{"formula": "interstitial H in the near-interface region of a pseudomorphic In0.5Ga0.5P/GaAs(001) heterostructure", "case": "4.2 Å into the GaAs from interface 1, bonded to 1 As + 1 Ga at charge +1, bonded to 1 Ga at charge -1, Fermi level at the VBM of GaAs, against H2 molecules", "xc": "hybrid DFT (HSE06)", "remark": "one site in one model; not checked against measurements", "defect formation energy in charge state +1 [eV]": 0.80, "defect formation energy in charge state 0 [eV]": 2.02, "defect formation energy in charge state -1 [eV]": 2.43}
{"formula": "adjacent substitutional niobium (on the tungsten site) and fluorine (on the selenium site) in free-standing monolayer 2H-WSe2", "xc": "r2SCAN+rVV10", "remark": "not checked against measurements", "pairing energy for neutral defects (energy released on pairing) [eV]": 1.60}
{"formula": "decomposition of SiHCl3* to SiHCl2* + Cl* over silicon-terminated tetragonal MoSi2(112) with preadsorbed fluorine (14.5 atoms/nm²)", "case": "supercell area of 1.24 nm²", "xc": "r2SCAN+rVV10//rev-vdW-DF2", "remark": "not checked against measurements; the surface itself rearranges; the layer rearranges into a higher form than its reference, and a lower one may exist; an adsorbed state may be short-lived; the layer has a lower arrangement that the search missed; may include a further rebuilding of the surface", "reaction energy relative to isolated adsorbed species, without coadsorbate interactions [eV]": 0.41}
{"formula": "wurtzite GaN", "sg": "P63mc", "case": "Fe on Ga's site next to a vacancy of N, net spin 5 μB at charge +3 and 4 μB at charge +2, in a metastable form at charge +2", "xc": "hybrid DFT (HSE06)", "remark": "such values missed their lab check", "reorganisation energy λ for q = +3, starting at the q = +2 equilibrium geometry [eV]": 0.75, "mean number of phonons emitted (Huang–Rhys factor) on relaxing in charge state +3 from the charge +2 geometry": 33, "effective phonon energy at charge +3, +3/+2 configuration coordinate [meV]": 19, "reorganisation energy λ for q = +2, starting at the q = +3 equilibrium geometry [eV]": 1.11, "mean number of phonons emitted (Huang–Rhys factor) on relaxing in charge state +2 from the charge +3 geometry": 49, "effective phonon energy at charge +2, +3/+2 configuration coordinate [meV]": 20}